Simulation summary

Task: estimate the EV93 result for monoclinic ordered CsBeBr₂.₅Cl₀.₅ (Cm).
Answer: mh* (harmonic average over directions) 2.058 m_0

Q: What does r²SCAN give for monoclinic ordered Al₀.₅In₁.₅S₃ (Cm) (remark: doubtful)?
A: The mh* (harmonic average over directions) is 0.822 m_0.

Q: What does HLE17 give for trigonal ordered Cd₀.₃₇₅Hg₀.₆₂₅S₀.₇₅Se₀.₂₅ (P3m1)?
A: The mh* (harmonic average over directions) is 0.266 m_0.

Task: estimate the SCAN+rVV10 result for orthorhombic In₂GeCl₂Br₂ (Immm).
Answer: mh* (harmonic average over directions) 0.719 m_0

Task: estimate the GGA-PBEsol result for trigonal ordered La₃CuSi₀.₅Ge₀.₅Se₇ (P3).
Answer: mh* (harmonic average over directions) 0.777 m_0, GH 29.68 GPa, E_VRH 75.95 GPa, frequency of the highest optical mode at Γ in the computed cell 427.0 cm^-1, ΔE_mix vs. P63 La₃CuSiSe₇ and P63 La₃CuGeSe₇ 0.139 meV per atom and ν_VRH 0.280

Q: What does TASK give for KSnH (P21/m) (remark: doubtful)?
A: The mh* (harmonic average over directions) is 0.870 m_0.

Q: What does MS1 give for trigonal Ti₂SnO₆ (P3̄1m)?
A: The mh* (harmonic average over directions) is 1.394 m_0.

Task: estimate the HSE result for tetragonal LiGaS₂ (I4̄2d).
Answer: mh* (harmonic average over directions) 0.603 m_0 and frequency of the highest optical mode at Γ in the computed cell 376.6 cm^-1

Task: estimate the DFT-LDA result for orthorhombic InAl₂As₃ (Imm2).
Answer: mh* (harmonic average over directions) 0.173 m_0

Q: What does optB88-vdW give for half-Heusler ScPtSb (F4̄3m)?
A: The mh* (harmonic average over directions) is 0.186 m_0.

Task: estimate the r2SCAN+D3(BJ) result for Ca4TeSeF4 (Cmmm).
Answer: mh* (harmonic average over directions) 0.604 m_0, frequency of the highest optical mode at Γ in the computed cell 382.6 cm^-1 and ΔE_mix vs. I4/mmm Ca₂TeF₂ and I4/mmm Ca₂SeF₂ 9.653 meV per atom

Task: estimate the GGA-PBEsol result for MgZnCd2TeSe3 (Cm).
Answer: mh* (harmonic average over directions) 0.243 m_0, GH 16.67 GPa, E_VRH 44.96 GPa, frequency of the highest optical mode at Γ in the computed cell 295.6 cm^-1, ΔE_mix vs. Cm MgZnCd₂Te₄ and Cm MgZnCd₂Se₄ 30.03 meV per atom and ν_VRH 0.348

Task: estimate the DFT-LDA result for monoclinic PdSiS₃ (C2/m).
Answer: mh* (harmonic average over directions) 1.227 m_0

Q: What does r2SCAN+D3(BJ) give for monoclinic Zr₂PtSe₃STe₂ (Cm)?
A: The mh* (harmonic average over directions) is 0.327 m_0 and the frequency of the highest optical mode at Γ in the computed cell is 370.8 cm^-1.

Task: estimate the PBEsol+SOC result for trigonal KIrS₂ (P3m1).
Answer: mh* (harmonic average over directions) 1.087 m_0

Task: estimate the GGA-PBEsol result for trigonal BaTiWO₆ (P312).
Answer: mh* (harmonic average over directions) 1.048 m_0, GH 36.30 GPa, E_VRH 96.78 GPa, C11 210.3 GPa and C12 112.4 GPa

Task: estimate the LAK result for orthorhombic InAl₂NP₂ (Imm2) (remark: doubtful).
Answer: mh* (harmonic average over directions) 0.372 m_0

Task: estimate the DFT-LDA result for Cs2TaOBr5 (I4mm).
Answer: mh* (harmonic average over directions) 0.859 m_0

Q: What does vdW-DF2 give for trigonal CaMgVI₆ (P312) (remark: doubtful)?
A: The mh* (harmonic average over directions) is 3.420 m_0.

Task: estimate the TASK result for rhombohedral NiGeO₃ (R3̄) (remark: doubtful).
Answer: mh* (harmonic average over directions) 6.084 m_0

Q: What does r2SCAN+rVV10 give for orthorhombic ordered ZnS₀.₄Se₀.₄Te₀.₂ (Imm2) (remark: doubtful)?
A: The mh* (harmonic average over directions) is 0.346 m_0.

Q: What does r²SCAN give for MnHfO3 (R-3) (remark: doubtful)?
A: The mh* (harmonic average over directions) is 4.200 m_0.

Task: estimate the HSE result for cubic Ba₃GeO₅ (P4̄3m) (remark: doubtful).
Answer: mh* (harmonic average over directions) 1.026 m_0

Task: estimate the WC result for tetragonal CdHfN₂ (I4₁/amd).
Answer: mh* (harmonic average over directions) 0.560 m_0, GH 92.16 GPa, E_VRH 238.1 GPa, C11 347.0 GPa and C12 174.3 GPa